First-principles data

| Compound | Symmetry | Case | Theory | Result |
|---|---|---|---|---|
| TiNbN2 | P4/mmm | -1% uniaxial strain along [110] | PBE | volume 10.1 Å³/atom |
| IrAl2 | #123 | - | r2SCAN | density of states within about 0.2 eV of the Fermi level 0.270 states/eV per atom; mean Fermi velocity 9.742 10⁵ m/s |
| NiB | P63/mmc | on the lattice of RhB | LDA | density of states within about 0.2 eV of the Fermi level 0.649 states/eV per atom; mean Fermi velocity 3.850 10⁵ m/s; largest spin moment on one atom 0.000 μB |
| Ru3Mo5 | #12 | - | PBEsol | volume 14.7 Å³/atom |